[PBEsol] Hf3Ni (space group P4/mmm, No. 123): density of states within about 0.2 eV of the Fermi level = 0.888 states/eV per atom, mean Fermi velocity = 3.153 10⁵ m/s, shear modulus (Hill average) = 58.30 GPa, Young's modulus (Hill average) = 152.4 GPa, elastic constant C11 = 226.6 GPa, elastic constant C12 = 77.27 GPa
[AM05] CuSbS (space group C2/m, No. 12), pressure: 3 GPa: density of states within about 0.2 eV of the Fermi level = 0.616 states/eV per atom
[PBEsol+SOC] SrRhGa (space group P4/nmm, No. 129): density of states within about 0.2 eV of the Fermi level = 0.314 states/eV per atom
[PBEsol] B3AlP3As (space group Pmm2, No. 25): density of states within about 0.2 eV of the Fermi level = 0.098 states/eV per atom, shear modulus (Hill average) = 84.35 GPa, Young's modulus (Hill average) = 208.4 GPa, Poisson's ratio (Hill average) = 0.235, Vickers hardness (empirical estimate) = 12.74 GPa, longitudinal speed of sound in a polycrystal = 8.495 km/s
[LDA] T′-phase lanthanum cuprate, under biaxial strain of -1.5% in the (100) plane: density of states within about 0.2 eV of the Fermi level = 0.220 states/eV per atom, energy relative to the unstrained cell = 4.488 meV/atom, mean in-plane stress, positive in tension = -3.534 GPa
[HSE06] W2VSi2Ge (space group Cmmm): density of states within about 0.2 eV of the Fermi level = 0.513 states/eV per atom
[r²SCAN] Sc2TeS (space group P63/mmc), -2.4% biaxial strain in the (0001) plane: density of states within about 0.2 eV of the Fermi level = 0.311 states/eV per atom, energy relative to the unstrained cell = 11.31 meV/atom, mean in-plane stress, positive in tension = -3.690 GPa
[LDA] LaPdGa2Si (space group I4mm, No. 107): density of states within about 0.2 eV of the Fermi level = 0.315 states/eV per atom
[r2SCAN+rVV10] HfNi2Si2 (space group I4/mmm, No. 139): density of states within about 0.2 eV of the Fermi level = 0.497 states/eV per atom
[optPBE-vdW] Hf2ZrAlC4 (space group Pmmm, No. 47): density of states within about 0.2 eV of the Fermi level = 0.411 states/eV per atom
[LDA] ScTaB2 (space group Amm2): density of states within about 0.2 eV of the Fermi level = 0.525 states/eV per atom, mean Fermi velocity = 3.691 10⁵ m/s
[vdW-DF-C09] Ru2AuAl3 (space group Cmmm, No. 65): density of states within about 0.2 eV of the Fermi level = 0.218 states/eV per atom